HISS run on host O atom near the interface of a-Al2O3 on a-InGaZn4O7, 0.2 Å into the amorphous Al2O3 from interface 1, total charge +1, reaction: O-H → H on another O, sought towards the channel's middle (remark: one path at one site in one model; the reactants have a lower arrangement; not checked against measurements) finished: forward barrier = 1.10 eV, reaction energy (final less initial state) = -0.28 eV
r2SCAN+rVV10 run on In and Lu co-doped wurtzite AlN (8.33% and 8.33% of cation sites, respectively), no applied stress, one SQS realization with cell contents Al40In4Lu4N48, uniformly poled (one domain) (remark: not checked against measurements) finished: piezoelectric constant e33 = 1.56 C/m², piezoelectric constant e31 = -0.62 C/m², piezoelectric constant e15 = -0.34 C/m², piezoelectric constant e31,f of a clamped film = -1.16 C/m²
PBE0-D3(BJ)//ωB97X-D3(BJ) run on gas-phase dissociative ionization e⁻ + BH(NEt2) → B(NEt2)⁺ + H + 2 e⁻ (remark: not checked against measurements) finished: thermochemical threshold energy at 0 K = 10.75 eV
ωB97M-V without VV10//ωB97X-D3(BJ) run on gaseous Sr(OH), name: hydroxostrontium (remark: not checked against measurements) finished: mean static electronic polarizability = 25.4 Å³
r2SCAN+rVV10 run on wurtzite Al0.67Sc0.33N doped with 2.08% B on the cation sites, stress-free, Al31Sc16BN48 SQS supercell, one configuration (remark: not checked against measurements) finished: lattice constant a = 3.262 Å, lattice constant c = 4.958 Å
harmonic transition-state theory on optB88-vdW//rev-vdW-DF2 run on reaction Al(N(CH3)2)(CH3)* → Al(N(CH3)2)* + CH3* on W(110) (remark: the same calculation in rev-vdW-DF2 missed its lab check on barriers) finished: log10 of the forward rate constant in s⁻¹ (200 °C) = 5.0, log10 of the forward rate constant in s⁻¹ (300 °C) = 6.1, log10 of the forward rate constant in s⁻¹ (400 °C) = 6.8, log10 of the backward rate constant in s⁻¹ (300 °C, per site at unit coverages) = 6.7
RPBE//rev-vdW-DF2 run on BH3 on the (321) surface of molybdenum (remark: the same calculation in rev-vdW-DF2 missed its lab check on binding energies) finished: harmonic free energy of adsorption at 10 Pa (200 °C) = -1.15 eV, harmonic free energy of adsorption at 10 Pa (300 °C) = -0.91 eV, harmonic free energy of adsorption at 10 Pa (400 °C) = -0.66 eV
r2SCAN+rVV10 run on antiparallel HfSe2 bilayer undergoing an interlayer translation from the AbC AcB to the AbC BaC registry, compressive normal stress of 1 GPa across the layers, letters run bottom to top, capital letters denote anions (remark: this method missed its lab check) finished: width of a shear domain wall (Frenkel-Kontorova model) = 3.86 nm
ωB97M-V//ωB97X-D3(BJ) run on breakup of the free negative ion BiH2⁻ into BiH and H⁻ fragments (remark: not checked against measurements) finished: dissociation energy at 0 K = 2.69 eV
HSE06 (partly with r2SCAN force constants) + T-matrix and Boltzmann transport run on cubic magnesia (space group Fm-3m), gadolinium incorporated on the magnesium sublattice (GdMg), charge state +1, free-carrier scattering neglected, defect concentration 1 × 10²⁰ cm⁻³ (remark: the same calculation in r2SCAN missed its lab check on dopants that give free carriers; the defect's scattering is probably a little low) finished: mean phonon-defect scattering rate (2 THz) = 3.9 ns⁻¹, mean phonon-defect scattering rate (3 THz) = 52 ns⁻¹, mean phonon-defect scattering rate (4 THz) = 450 ns⁻¹, mean phonon-defect scattering rate (6 THz) = 93 ns⁻¹, mean phonon-defect scattering rate (8 THz) = 110 ns⁻¹, mean phonon-defect scattering rate (12 THz) = 200 ns⁻¹
HSE06-D3(BJ)//r2SCAN+rVV10 run on otherwise clean 2×1-reconstructed Si(001) under an in-plane strain of +3.0%, reaction SiH2* → SiH* + H* (decomposition of an adsorbed fragment; the group's H moves to a surface Si atom that is bonded to its site) bridging neighbouring atoms of two dimers in one row (Si and Si), lateral cell area of 2.51 nm² (remark: not checked against measurements; a bare dimer is flat rather than buckled in some state; a structure isn't fully relaxed; its electronic state is in doubt; on this stretched face a flat dimer may be lower; the reference surface isn't in its lowest form) finished: reaction energy (to the product, at the best site found) = -0.20 eV
r2SCAN-D4/SMD//B3LYP-D4 run on B–O bond cleavage in B(OH)F-OSi(OH)3 (a borosilicate glass cluster model) by HF in aqueous solution, explicit solvation by 3 further H2O, 1 mol dm⁻³ etchant, by an associative mechanism (remark: this method missed its lab check; the change with temperature is unreliable) finished: log10 of the Eyring rate per bond in s⁻¹ (80 °C, 1 mol/L of etchant) = 5.9
PBEsol ΔSCF on r2SCAN+rVV10 geometries run on bare β-Si3N4(0001), surface N atom (bonded to 2 Si, and to Hf of the adsorbate; 0.3 Å below the adsorbate-free surface's top heavy atom; one of 3 alike) beside intact adsorbed HfCl4, coverage 0.67 per nm² (remark: its lab check passed, but had no case like this; the surface is metastable, as it has a lower form; partly dissociated, with a bond stretched by over 18%) finished: core-level N 1s binding energy (from the vacuum level of the adsorbate-free surface, calibrated to one measured line) = 402.54 eV, core-level N 1s binding-energy shift (relative to the substrate's own line) = -0.27 eV
r²SCAN run on polar o-phase of ZrO2 (Pca2_1) with Si substituting 6.25% of the cations and 1.56% of the O sites left vacant without charge compensation, stress-free, Zr30Si2O63 SQS supercell, one configuration (remark: not checked against measurements) finished: lattice constant a = 5.305 Å, lattice constant b = 5.056 Å, lattice constant c = 5.062 Å
r2SCAN + a Boltzmann size-effect model run on FeB-type titanium monosilicide (space group Pnma), J ⟂ [001] within the (110) surface plane, single crystal, Fuchs-Sondheimer-type diffuse surfaces with p = 0 (remark: not checked against measurements; its bulk resistivity comes from a calculation that missed its lab check) finished: thin-film resistivity at 295 K (5 nm thick) = 48.7 μΩ cm, thin-film resistivity at 295 K (10 nm thick) = 35.3 μΩ cm, thin-film resistivity at 295 K (20 nm thick) = 28.0 μΩ cm
PBEsol (partly with r2SCAN force constants) + T-matrix and Boltzmann transport run on zinc-blende GeSi, carbon incorporated on the silicon sublattice (CSi), ordered structure, neutral charge state, defect concentration 1×10²⁰ cm⁻³ (remark: the same calculation in r2SCAN missed its lab check; the real, disordered material conducts heat much less well) finished: reduction of the lattice thermal conductivity at 300 K = 28 %, added thermal resistivity at 300 K = 3.7 m K/kW